Calculated properties

PBEsol ΔSCF on r2SCAN+rVV10 geometries gives a surface O atom (bonded to 2 H and Hf; donating 2 H bonds to O; 1.2 Å below the adsorbate-free surface's top heavy atom) beside reacted CF3COOH (split into C2F3O2 (on Hf) and H (on O)) on amorphous HfO2 surface at a coverage of 6.7 OH per nm² (at a coverage of 0.84/nm²) (remark: its lab check passed, but had no case like this; one small patch, and a learned potential made the glass; other products may be lower) a core-level O 1s binding energy (from the vacuum level of the adsorbate-free surface, calibrated to one measured line) of 538.17 eV and a core-level O 1s binding-energy shift (relative to the substrate's own line) of 3.66 eV. ωB97M-V//ωB97X-D3(BJ) predicts that the gas-phase protolysis Ir(C2H4)2Cp + CH3OH → Ir(C2H4)2(CH3O) + CpH (remark: this method missed its lab check on activation energies; the saddle lies below the separated products) has an activation enthalpy at 298 K (from separated reactants, singlet path) of 127.4 kJ/mol. LAK on r2SCAN geometries predicts that an O atom (neighbours Ga at 1.85 Å (which has 4 O), Zn at 2.02 Å (4 O), In at 2.23 Å (4 O), In at 2.34 Å (6 O); 2.58 Å from the defect) at an O vacancy (charge +1; the missing O was bonded to 1 In, 1 Ga and 1 Zn; nearest metals In at 2.1 Å, Zn at 2.2 Å, Ga at 2.5 Å, Zn at 3.4 Å and Zn at 3.5 Å) in amorphous In-Ga-Zn-O (In:Ga:Zn = 2:1:2) (remark: a learned potential made the glass; it may ionize in a larger cell; this form is never the stable one in HSE06) has a net s spin on the atom (in its PAW sphere) of 0.006 electrons and a net p spin on the atom (in its PAW sphere) of 0.055 electrons. HSE06 on r2SCAN geometries predicts that an O atom (bonded to 2 In and 2 Zn; 3.74 Å from the defect) at an O vacancy holding one H (charge +1; as H on metal; the missing O was bonded to 2 In, 1 Ga and 1 Zn; nearest metals In at 2.1 Å, Zn at 2.2 Å, In at 2.2 Å, Ga at 2.4 Å and In at 3.6 Å) in amorphous In-Ga-Zn-O (In:Ga:Zn = 10:1:1) (remark: such values missed their lab check; a learned potential made the glass) has a quadrupole coupling C_Q of ¹⁷O of 2.95 MHz.